At the Boltzmann equation in r2SCAN level, monoclinic Ag2SiO3 [No. 14] (temperature: 300) shows a mean κ_lat at T = 300 K obtained by solving the phonon Boltzmann equation with r2SCAN force constants of 1.00 W/mK, a lattice thermal conductivity along the least conductive direction at 300 K (BTE, r2SCAN) of 0.70 W/mK, a κph anisotropy ratio (max/min, 300 K, r2SCAN-BTE) of 1.76, a r2SCAN average phonon linewidth-to-frequency ratio at 300 K of 5.1 % and a proportion of the phonon thermal conductivity due to interband tunnelling at 300 K in r2SCAN of 53 %.
At the Boltzmann equation in r2SCAN+rVV10 level, orthorhombic Mg3BiSb5 [No. 24] (temperature: 300) shows a mean κ_lat at T = 300 K obtained by solving the phonon Boltzmann equation with r2SCAN force constants of 1.90 W/mK, a lattice thermal conductivity along the least conductive direction at 300 K (BTE, r2SCAN) of 1.73 W/mK, a κph anisotropy ratio (max/min, 300 K, r2SCAN-BTE) of 1.23, a mean relative phonon linewidth at 300 K (BTE, r2SCAN) of 1.31 % and a coherence fraction κC/(κP + κC) at 300 K from r2SCAN BTE calculations of 4.31 %.
According to Boltzmann equation in r2SCAN+rVV10, KBeAlAs2 [I-4m2] (temperature: 300) has a mean κ_lat at T = 300 K obtained by solving the phonon Boltzmann equation with r2SCAN force constants of 4.08 W/mK, a lattice thermal conductivity along the least conductive direction at 300 K (dispersion-corrected r2SCAN) of 1.45 W/mK, a κ_lat anisotropy (most conductive over least conductive direction) at T = 300 K in r2SCAN with a dispersion correction of 3.7, a mode-averaged phonon linewidth normalized by frequency at 300 K in r2SCAN with van der Waals corrections of 2.6 % and a coherence fraction κC/(κP + κC) at 300 K from r2SCAN BTE calculations of 3.11 %.
At the Boltzmann equation in r2SCAN level, BeGaBO4 [R3] (temperature: 300) shows a mean κ_lat at T = 300 K obtained by solving the phonon Boltzmann equation with r2SCAN force constants of 21.53 W/mK, a lattice thermal conductivity along the least conductive direction at 300 K (BTE, r2SCAN) of 18.33 W/mK, a κph anisotropy ratio (max/min, 300 K, r2SCAN-BTE) of 1.52, a mean relative phonon linewidth at 300 K (BTE, r2SCAN) of 0.59 % and a coherence fraction κC/(κP + κC) at 300 K from r2SCAN BTE calculations of 1.89 %.
According to Boltzmann equation in r2SCAN, rhombohedral Tl2Ga3Al3Te10 [No. 155] (temperature: 300) has a mean κ_lat at T = 300 K obtained by solving the phonon Boltzmann equation with r2SCAN force constants of 0.46 W/mK, a lattice thermal conductivity along the least conductive direction at 300 K (BTE, r2SCAN) of 0.38 W/mK, a κph anisotropy ratio (max/min, 300 K, r2SCAN-BTE) of 1.62, a r2SCAN average phonon linewidth-to-frequency ratio at 300 K of 2.1 % and a proportion of the phonon thermal conductivity due to interband tunnelling at 300 K in r2SCAN of 24 %.
At the Boltzmann equation in r2SCAN+rVV10 level, rhombohedral AlS [No. 166] (temperature: 300) shows a mean κ_lat at T = 300 K obtained by solving the phonon Boltzmann equation with r2SCAN force constants of 30.23 W/mK, a lattice thermal conductivity along the least conductive direction at 300 K (dispersion-corrected r2SCAN) of 2.99 W/mK, a κph anisotropy ratio (max/min, 300 K, r2SCAN-BTE) of 14.67, a mode-averaged phonon linewidth normalized by frequency at 300 K in r2SCAN with van der Waals corrections of 0.6 % and a coherence fraction κC/(κP + κC) at 300 K from r2SCAN BTE calculations of 0.14 %.
At the Boltzmann equation in r2SCAN+rVV10 level, tetragonal Cd2GeTe4 [No. 82] (temperature: 300) shows a mean κ_lat at T = 300 K obtained by solving the phonon Boltzmann equation with r2SCAN force constants of 2.69 W/mK, a lattice thermal conductivity along the least conductive direction at 300 K (BTE, r2SCAN) of 1.72 W/mK, a κph anisotropy ratio (max/min, 300 K, r2SCAN-BTE) of 1.84, a mean relative phonon linewidth at 300 K (BTE, r2SCAN) of 1.26 % and a coherence fraction κC/(κP + κC) at 300 K from r2SCAN BTE calculations of 1.59 %.
According to Boltzmann equation in r2SCAN+rVV10, tetragonal CdIn2GeN4 [No. 121] (temperature: 300, grain: 20) has a mean κ_lat at T = 300 K obtained by solving the phonon Boltzmann equation with r2SCAN force constants of 37.65 W/mK, a lattice thermal conductivity along the least conductive direction at 300 K (BTE, r2SCAN) of 34.60 W/mK, a κph anisotropy ratio (max/min, 300 K, r2SCAN-BTE) of 1.13, a mean relative phonon linewidth at 300 K (BTE, r2SCAN) of 0.50 %, a coherence fraction κC/(κP + κC) at 300 K from r2SCAN BTE calculations of 0.00 % and an average κ_lat (r2SCAN+vdW, 300 K, grain size 20 nm) of 5.74 W/mK.
At the Boltzmann equation in r2SCAN level, trigonal InSbSiO6 [No. 149] (temperature: 300) shows a mean κ_lat at T = 300 K obtained by solving the phonon Boltzmann equation with r2SCAN force constants of 16.63 W/mK, a lattice thermal conductivity along the least conductive direction at 300 K (r2SCAN) of 15.8 W/mK, a κph anisotropy ratio (max/min, 300 K, r2SCAN-BTE) of 1.08, a mean relative phonon linewidth at 300 K (BTE, r2SCAN) of 0.79 % and a coherence fraction κC/(κP + κC) at 300 K from r2SCAN BTE calculations of 0.91 %.
According to Boltzmann equation in r2SCAN, tetragonal CuAu3Ga2Al2Te8 [No. 81] (temperature: 300) has a mean κ_lat at T = 300 K obtained by solving the phonon Boltzmann equation with r2SCAN force constants of 0.39 W/mK and a mean relative phonon linewidth at 300 K (BTE, r2SCAN) of 7.07 %.
At the Boltzmann equation in r2SCAN+rVV10 level, tetragonal Zn2AuGaTe4 [No. 121] (temperature: 300) shows a mean κ_lat at T = 300 K obtained by solving the phonon Boltzmann equation with r2SCAN force constants of 1.62 W/mK, a lattice thermal conductivity along the least conductive direction at 300 K (BTE, r2SCAN) of 1.32 W/mK, a κph anisotropy ratio (max/min, 300 K, r2SCAN-BTE) of 1.35, a mean relative phonon linewidth at 300 K (BTE, r2SCAN) of 3.30 % and a coherence fraction κC/(κP + κC) at 300 K from r2SCAN BTE calculations of 5.57 %.
At the Boltzmann equation in r2SCAN level, monoclinic Rb2HgZn2GeTe6 [No. 15] (temperature: 300) shows a mean κ_lat at T = 300 K obtained by solving the phonon Boltzmann equation with r2SCAN force constants of 0.29 W/mK, a lattice thermal conductivity along the least conductive direction at 300 K (BTE, r2SCAN) of 0.21 W/mK, a κph anisotropy ratio (max/min, 300 K, r2SCAN-BTE) of 1.66, a r2SCAN average phonon linewidth-to-frequency ratio at 300 K of 5.4 % and a proportion of the phonon thermal conductivity due to interband tunnelling at 300 K in r2SCAN of 48 %.
At the Boltzmann equation in r2SCAN level, monoclinic AgGa2Ge2As5 [No. 5] (temperature: 300, grain: 50) (remark: without scattering by electrons; metallic, and in good metals electrons carry most of the heat; the lattice part leaves out scattering by electrons, so may be too high) shows a mean κ_lat at T = 300 K obtained by solving the phonon Boltzmann equation with r2SCAN force constants of 7.71 W/mK, a lattice thermal conductivity along the least conductive direction at 300 K (BTE, r2SCAN) of 7.55 W/mK, a κph anisotropy ratio (max/min, 300 K, r2SCAN-BTE) of 1.05 and a direction-averaged κL (r2SCAN, 300 K, 50 nm grains) of 2.6 W/mK.
According to Boltzmann equation in r2SCAN+rVV10, SrSe3 [P4/n] (temperature: 300) has a mean κ_lat at T = 300 K obtained by solving the phonon Boltzmann equation with r2SCAN force constants of 0.90 W/mK, a lattice thermal conductivity along the least conductive direction at 300 K (BTE, r2SCAN) of 0.80 W/mK, a κph anisotropy ratio (max/min, 300 K, r2SCAN-BTE) of 1.41, a mode-averaged phonon linewidth normalized by frequency at 300 K in r2SCAN with van der Waals corrections of 3.2 % and a proportion of κ_lat due to interband phonon tunnelling at 300 K (r2SCAN with vdW interactions) of 27 %.
At the Boltzmann equation in r2SCAN level, orthorhombic SnSi2N2 [No. 36] (temperature: 300) shows a mean κ_lat at T = 300 K obtained by solving the phonon Boltzmann equation with r2SCAN force constants of 48.39 W/mK, a lattice thermal conductivity along the least conductive direction at 300 K (r2SCAN) of 37.84 W/mK, a ratio of the largest to the smallest principal lattice thermal conductivity at 300 K calculated with r2SCAN of 1.7, a r2SCAN average phonon linewidth-to-frequency ratio at 300 K of 0.3 % and a coherence fraction κC/(κP + κC) at 300 K from r2SCAN BTE calculations of 0.24 %.
At the Boltzmann equation in r2SCAN level, rhombohedral SrCaOs6Pt2Sb24 [No. 148] (temperature: 300) shows a mean κ_lat at T = 300 K obtained by solving the phonon Boltzmann equation with r2SCAN force constants of 0.78 W/mK, a lattice thermal conductivity along the least conductive direction at 300 K (BTE, r2SCAN) of 0.74 W/mK, a κph anisotropy ratio (max/min, 300 K, r2SCAN-BTE) of 1.16, a r2SCAN average phonon linewidth-to-frequency ratio at 300 K of 4.4 % and a coherence fraction κC/(κP + κC) at 300 K from r2SCAN BTE calculations of 35.31 %.
At the Boltzmann equation in r2SCAN+rVV10 level, trigonal WMoS4 [No. 164] (temperature: 300) shows a mean κ_lat at T = 300 K obtained by solving the phonon Boltzmann equation with r2SCAN force constants of 97.19 W/mK, a lattice thermal conductivity along the least conductive direction at 300 K (BTE, r2SCAN) of 1.01 W/mK, a κ_lat anisotropy (most conductive over least conductive direction) at T = 300 K in r2SCAN with a dispersion correction of 143.7, a mode-averaged phonon linewidth normalized by frequency at 300 K in r2SCAN with van der Waals corrections of 0.2 % and a coherence fraction κC/(κP + κC) at 300 K from r2SCAN BTE calculations of 0.06 %.
At the Boltzmann equation in r2SCAN level, orthorhombic BaGa2Al2Se7 [No. 31] (temperature: 300) shows a mean κ_lat at T = 300 K obtained by solving the phonon Boltzmann equation with r2SCAN force constants of 0.78 W/mK, a lattice thermal conductivity along the least conductive direction at 300 K (BTE, r2SCAN) of 0.55 W/mK, a κph anisotropy ratio (max/min, 300 K, r2SCAN-BTE) of 1.72, a r2SCAN average phonon linewidth-to-frequency ratio at 300 K of 2.4 % and a proportion of the phonon thermal conductivity due to interband tunnelling at 300 K in r2SCAN of 18 %.
At the Boltzmann equation in r2SCAN level, tetragonal Os3Al2Ge2Si [No. 118] (temperature: 300) shows a mean κ_lat at T = 300 K obtained by solving the phonon Boltzmann equation with r2SCAN force constants of 2.48 W/mK, a lattice thermal conductivity along the least conductive direction at 300 K (BTE, r2SCAN) of 2.01 W/mK, a κph anisotropy ratio (max/min, 300 K, r2SCAN-BTE) of 1.35, a mean relative phonon linewidth at 300 K (BTE, r2SCAN) of 2.46 % and a coherence fraction κC/(κP + κC) at 300 K from r2SCAN BTE calculations of 14.85 %.
According to Boltzmann equation in r2SCAN, GaAlO3 [R-3] (temperature: 300) has a mean κ_lat at T = 300 K obtained by solving the phonon Boltzmann equation with r2SCAN force constants of 16.11 W/mK, a lattice thermal conductivity along the least conductive direction at 300 K (r2SCAN) of 15.4 W/mK, a κph anisotropy ratio (max/min, 300 K, r2SCAN-BTE) of 1.14, a mean relative phonon linewidth at 300 K (BTE, r2SCAN) of 1.25 % and a coherence fraction κC/(κP + κC) at 300 K from r2SCAN BTE calculations of 2.87 %.
At the Boltzmann equation in r2SCAN level, Na2AuP [Cmcm] (temperature: 300) shows a mean κ_lat at T = 300 K obtained by solving the phonon Boltzmann equation with r2SCAN force constants of 1.37 W/mK, a lattice thermal conductivity along the least conductive direction at 300 K (BTE, r2SCAN) of 1.23 W/mK, a κph anisotropy ratio (max/min, 300 K, r2SCAN-BTE) of 1.19, a mean relative phonon linewidth at 300 K (BTE, r2SCAN) of 5.47 % and a coherence fraction κC/(κP + κC) at 300 K from r2SCAN BTE calculations of 13.06 %.
At the Boltzmann equation in r2SCAN level, trigonal KHf2Pt2BiSb2 [No. 156] (temperature: 300) shows a mean κ_lat at T = 300 K obtained by solving the phonon Boltzmann equation with r2SCAN force constants of 2.42 W/mK, a lattice thermal conductivity along the least conductive direction at 300 K (r2SCAN) of 0.59 W/mK, a ratio of the largest to the smallest principal lattice thermal conductivity at 300 K calculated with r2SCAN of 5.7, a r2SCAN average phonon linewidth-to-frequency ratio at 300 K of 1.2 % and a coherence fraction κC/(κP + κC) at 300 K from r2SCAN BTE calculations of 3.00 %.
At the Boltzmann equation in r2SCAN level, trigonal MgZnO2 [No. 156] (temperature: 300) shows a mean κ_lat at T = 300 K obtained by solving the phonon Boltzmann equation with r2SCAN force constants of 45.19 W/mK, a lattice thermal conductivity along the least conductive direction at 300 K (r2SCAN) of 35.5 W/mK, a κph anisotropy ratio (max/min, 300 K, r2SCAN-BTE) of 1.41, a mean relative phonon linewidth at 300 K (BTE, r2SCAN) of 0.86 % and a coherence fraction κC/(κP + κC) at 300 K from r2SCAN BTE calculations of 0.26 %.
At the Boltzmann equation in r2SCAN+rVV10 level, triclinic Zn8Bi3Sb13 [No. 1] (temperature: 300) shows a mean κ_lat at T = 300 K obtained by solving the phonon Boltzmann equation with r2SCAN force constants of 4.34 W/mK, a lattice thermal conductivity along the least conductive direction at 300 K (BTE, r2SCAN) of 3.64 W/mK, a κph anisotropy ratio (max/min, 300 K, r2SCAN-BTE) of 1.31, a mean relative phonon linewidth at 300 K (BTE, r2SCAN) of 1.11 % and a coherence fraction κC/(κP + κC) at 300 K from r2SCAN BTE calculations of 1.69 %.
At the Boltzmann equation in r2SCAN level, cristobalite-type BAsO4 (temperature: 300, grain: 20) shows a mean κ_lat at T = 300 K obtained by solving the phonon Boltzmann equation with r2SCAN force constants of 42.35 W/mK, a lattice thermal conductivity along the least conductive direction at 300 K (BTE, r2SCAN) of 37.35 W/mK, a κph anisotropy ratio (max/min, 300 K, r2SCAN-BTE) of 1.20, a mean relative phonon linewidth at 300 K (BTE, r2SCAN) of 0.69 %, a coherence fraction κC/(κP + κC) at 300 K from r2SCAN BTE calculations of 0.23 % and a direction-averaged κL (r2SCAN, 300 K, 20 nm grains) of 9.9 W/mK.
According to Boltzmann equation in r2SCAN, In4S3 [C2/m] (temperature: 300) has a mean κ_lat at T = 300 K obtained by solving the phonon Boltzmann equation with r2SCAN force constants of 0.56 W/mK, a lattice thermal conductivity along the least conductive direction at 300 K (BTE, r2SCAN) of 0.36 W/mK, a κph anisotropy ratio (max/min, 300 K, r2SCAN-BTE) of 2.54, a mean relative phonon linewidth at 300 K (BTE, r2SCAN) of 4.86 % and a coherence fraction κC/(κP + κC) at 300 K from r2SCAN BTE calculations of 29.97 %.
According to Boltzmann equation in r2SCAN, MgGa2GeN4 [Pmn21] (temperature: 300, grain: 20) has a mean κ_lat at T = 300 K obtained by solving the phonon Boltzmann equation with r2SCAN force constants of 93.31 W/mK, a lattice thermal conductivity along the least conductive direction at 300 K (BTE, r2SCAN) of 90.03 W/mK, a κph anisotropy ratio (max/min, 300 K, r2SCAN-BTE) of 1.09, a mean relative phonon linewidth at 300 K (BTE, r2SCAN) of 0.44 %, a coherence fraction κC/(κP + κC) at 300 K from r2SCAN BTE calculations of 0.17 % and a direction-averaged κL (r2SCAN, 300 K, 20 nm grains) of 9.4 W/mK.
At the Boltzmann equation in r2SCAN+rVV10 level, tetragonal MgGeN2 [No. 122] (temperature: 300, grain: 20) shows a mean κ_lat at T = 300 K obtained by solving the phonon Boltzmann equation with r2SCAN force constants of 68.72 W/mK, a lattice thermal conductivity along the least conductive direction at 300 K (BTE, r2SCAN) of 66.84 W/mK, a κph anisotropy ratio (max/min, 300 K, r2SCAN-BTE) of 1.08, a mean relative phonon linewidth at 300 K (BTE, r2SCAN) of 0.36 %, a coherence fraction κC/(κP + κC) at 300 K from r2SCAN BTE calculations of 0.53 % and an average κ_lat (r2SCAN+vdW, 300 K, grain size 20 nm) of 12.2 W/mK.
At the Boltzmann equation in r2SCAN level, monoclinic GaPON2 [No. 12] (temperature: 300, grain: 20) shows a mean κ_lat at T = 300 K obtained by solving the phonon Boltzmann equation with r2SCAN force constants of 29.59 W/mK, a lattice thermal conductivity along the least conductive direction at 300 K (BTE, r2SCAN) of 20.70 W/mK, a κph anisotropy ratio (max/min, 300 K, r2SCAN-BTE) of 1.95, a mean relative phonon linewidth at 300 K (BTE, r2SCAN) of 1.00 %, a coherence fraction κC/(κP + κC) at 300 K from r2SCAN BTE calculations of 1.03 % and a direction-averaged κL (r2SCAN, 300 K, 20 nm grains) of 8.1 W/mK.
At the Boltzmann equation in r2SCAN+rVV10 level, NaInSnP2 [R3m] (temperature: 300) shows a mean κ_lat at T = 300 K obtained by solving the phonon Boltzmann equation with r2SCAN force constants of 4.36 W/mK, a lattice thermal conductivity along the least conductive direction at 300 K (dispersion-corrected r2SCAN) of 1.88 W/mK, a κ_lat anisotropy (most conductive over least conductive direction) at T = 300 K in r2SCAN with a dispersion correction of 3, a mode-averaged phonon linewidth normalized by frequency at 300 K in r2SCAN with van der Waals corrections of 2.1 % and a coherence fraction κC/(κP + κC) at 300 K from r2SCAN BTE calculations of 1.65 %.
At the Boltzmann equation in r2SCAN level, sulvanite-type Cu3VTe4 (temperature: 300) shows a mean κ_lat at T = 300 K obtained by solving the phonon Boltzmann equation with r2SCAN force constants of 6.44 W/mK, a lattice thermal conductivity along the least conductive direction at 300 K (BTE, r2SCAN) of 6.44 W/mK, a κph anisotropy ratio (max/min, 300 K, r2SCAN-BTE) of 1.00, a mean relative phonon linewidth at 300 K (BTE, r2SCAN) of 0.80 % and a coherence fraction κC/(κP + κC) at 300 K from r2SCAN BTE calculations of 0.79 %.
At the Boltzmann equation in r2SCAN+rVV10 level, monoclinic Cs2ZnSnTe4 [No. 15] (temperature: 300) shows a mean κ_lat at T = 300 K obtained by solving the phonon Boltzmann equation with r2SCAN force constants of 0.25 W/mK, a lattice thermal conductivity along the least conductive direction at 300 K (BTE, r2SCAN) of 0.19 W/mK, a κph anisotropy ratio (max/min, 300 K, r2SCAN-BTE) of 1.61, a mode-averaged phonon linewidth normalized by frequency at 300 K in r2SCAN with van der Waals corrections of 7.5 % and a proportion of κ_lat due to interband phonon tunnelling at 300 K (r2SCAN with vdW interactions) of 50 %.